Simulation summary

At the LAK ΔSCF on r2SCAN geometries level, a Zn atom (with a share of the trapped electrons; neighbours O at 2.07, 2.14, 2.19 and 2.27 Å; nearest metal Zn at 2.73 Å; 1.46 Å from the defect) at an O vacancy (charge 0; the missing O was bonded to 2 In and 2 Zn; nearest metals Zn at 1.4 Å, Zn at 1.5 Å, In at 2.4 Å, In at 2.6 Å and Zn at 3.6 Å) in amorphous In-Ga-Zn oxide (In:Ga:Zn = 3:1:1) (remark: not checked against measurements; a learned potential made the glass) shows a ΔE_B(Zn 2p) with respect to the pristine-film Zn average of 0.41 eV.